{"formula": "RuNi8(110)", "sg": "I4/mmm", "case": "d_slab = 10.5 Å", "xc": "DFT-r2SCAN", "average distance from each atom to its closest neighbor [Å]": 2.434, "height difference between the highest and lowest nuclei in the film [Å]": 8.792, "separation of the closest pair of atoms [Å]": 2.404}
{"formula": "NbVSb4", "sg": "Cm", "case": "(010) surface, 5.4 Å film", "xc": "DFT-r2SCAN", "average distance from each atom to its closest neighbor [Å]": 2.694, "height difference between the highest and lowest nuclei in the film [Å]": 4.288, "separation of the closest pair of atoms [Å]": 2.257}
{"formula": "CaScNi2Al4(010)", "sg": "Amm2", "case": "d_slab = 6.0 Å", "xc": "DFT-r2SCAN", "average distance from each atom to its closest neighbor [Å]": 2.505, "height difference between the highest and lowest nuclei in the film [Å]": 4.612, "separation of the closest pair of atoms [Å]": 2.408}
{"formula": "RbSnCl3(100)", "sg": "P21/m", "case": "d_slab = 5.5 Å", "xc": "DFT-HSE06", "average distance from each atom to its closest neighbor [Å]": 2.649, "height difference between the highest and lowest nuclei in the film [Å]": 3.247, "separation of the closest pair of atoms [Å]": 2.474}
{"formula": "ReB2-type WB2", "sg": "P63/mmc", "case": "(10-10) surface, 10.1 Å film", "xc": "DFT-r2SCAN", "average distance from each atom to its closest neighbor [Å]": 1.902, "height difference between the highest and lowest nuclei in the film [Å]": 8.017, "separation of the closest pair of atoms [Å]": 1.667}
{"formula": "ScZrSe", "sg": "P4/nmm", "case": "(101) surface, 10.4 Å film", "xc": "DFT-r2SCAN", "average distance from each atom to its closest neighbor [Å]": 2.709, "height difference between the highest and lowest nuclei in the film [Å]": 9.322, "separation of the closest pair of atoms [Å]": 2.639}
{"formula": "Hf2TiGe2(101)", "sg": "P4/mbm", "case": "d_slab = 9.8 Å", "xc": "DFT-r2SCAN", "average distance from each atom to its closest neighbor [Å]": 2.631, "height difference between the highest and lowest nuclei in the film [Å]": 9.113, "separation of the closest pair of atoms [Å]": 2.541}
{"formula": "Au6GeBi2(0001)", "sg": "P-3m1", "case": "d_slab = 5.8 Å", "xc": "DFT-PBEsol", "average distance from each atom to its closest neighbor [Å]": 2.671, "height difference between the highest and lowest nuclei in the film [Å]": 3.744, "separation of the closest pair of atoms [Å]": 2.572}